{"compound": "C6H4CuNO2", "space_group": "#43", "method": "r²SCAN+rVV10", "mean Bader charge (N) [e]": -1.32, "mean Bader charge (H) [e]": 0.11, "mean Bader charge (Cu) [e]": 0.70, "mean Bader charge (C) [e]": 0.44, "mean Bader charge (O) [e]": -1.24}
{"compound": "ZnPt9Y2", "space_group": "#123", "method": "r2SCAN", "mean Bader basin volume (Y) [Å³]": 12.1, "mean Bader basin volume (Pt) [Å³]": 18.1, "mean Bader basin volume (Zn) [Å³]": 10.0}
{"compound": "ScZr5P6", "space_group": "C2/m", "method": "r2SCAN", "permittivity at 633 nm (ε1)": 1.6, "permittivity at 633 nm (ε2)": 7.8}
{"compound": "PuLiKS3", "space_group": "#63", "method": "r2SCAN", "hole mass (along a) [m_e]": 0.85, "hole mass (along c) [m_e]": 1.5, "hole mass (along b) [m_e]": 14}
{"compound": "IrTi4Zr", "space_group": "#12", "method": "r2SCAN", "states at Fermi level with spin-orbit coupling [per eV per atom]": 0.89, "cohesive energy with spin-orbit coupling [eV/atom]": 5.48}
{"compound": "Bi2Eu2KCs", "space_group": "#99", "method": "r²SCAN+rVV10 shifted to the HSE06 gap", "computed onset above band gap [eV]": 0.19, "onset of direct absorption at 10 per μm [eV]": 1.73, "direct absorption at 589 nm [per μm]": 6.9, "efficiency of an ideal solar cell 0.5 μm thick by direct absorption [%]": 26.8}
{"compound": "Na2ZnCoF7", "space_group": "Imma", "method": "r²SCAN+U", "formation energy [eV/atom]": -2.61}
{"compound": "CuPtCa4", "space_group": "#15", "method": "r2SCAN", "electrons per atom (filled shells, Pt 5d)": 9.5, "band centre from the Fermi level (filled shells, Pt 5d) [eV]": -3.21, "electrons per atom (filled shells, Cu 3d)": 9.9, "band centre from the Fermi level (filled shells, Cu 3d) [eV]": -2.85}